Simulation summary

hexagonal diamond elemental silicon was studied in CHGNet 0.3.0 (machine-learned potential), where its lowest ω_opt(Γ) (< 0 if imaginary) equals 148.2 cm⁻¹. Within DFT (PBEsol), Pb3CdSeTe3 in Pmmm (-2.4% uniaxial strain along [010]) is found to have a V/N of 29.9 Å^3/atom. Experimentally, ZnTe (F-43m) has a shear modulus of 23 GPa (polycrystal, 298 K), a Young's modulus of 60 GPa (polycrystal, 298 K), a C11 of 72.2 GPa (cubic), a C12 of 40.9 GPa (cubic) and a C44 of 31.3 GPa (B3, single crystal, 295 K). Within DFT (PBEsol), ZnTe (zinc telluride) in No. 216 is found to have a Hill-averaged shear modulus G_H of 24.19 GPa, a Young's modulus (Voigt–Reuss–Hill average) of 62.60 GPa, an elastic stiffness coefficient c11 of 71.61 GPa, an elastic stiffness coefficient c12 of 40.24 GPa and an elastic stiffness coefficient c44 of 32.34 GPa. La2Au4HgGe in R-3m was studied in DFT (PBEsol), where its formation enthalpy equals -0.59 eV atom⁻¹. Ba2HfO4 in No. 139 (-2% uniaxial strain parallel to [001]) was studied in DFT (PBEsol), where its calculated smallest valence-to-conduction band gap at the same k-point equals 3.494 eV. In3GaN3As in No. 6 (-1.2% uniaxial strain parallel to [100]) was studied in DFT (r2SCAN), where its lattice parameter a equals 6.027 Å, its lattice parameter b equals 3.589 Å, its c-axis lattice parameter equals 6.323 Å, its volumetric mass density equals 6.448 g/cc, its mean NN distance equals 2.146 Å and its shortest As–neighbor distance in the first coordination shell equals 2.374 Å. MgHfNb2 in No. 25 (at p = 8 GPa) was studied in DFT (PBEsol), where its calculated band gap equals 0.00 eV. Within optB88-vdW, InB3N4 in No. 44 is found to have a V/N of 11.7 Å^3/atom.